Computed values

rev-vdW-DF2 run on HCl(a) → Cl(a) + H(a) step on a tetragonal MoSi₂(112) slab with Si termination and a pre-existing F adlayer of 9.7 atoms per nm², surface cell area 1.24 nm² (remark: the surface itself rearranges; may include a further rebuilding of the surface) finished: Cl-H distance in the transition state (breaking bond) = 1.58 Å, magnitude of the transition state's imaginary frequency (rigid slab) = 912 cm-1, net Bader charge on the adsorbate in the transition state = -0.28 e, zero-point correction to the forward barrier = -0.11 eV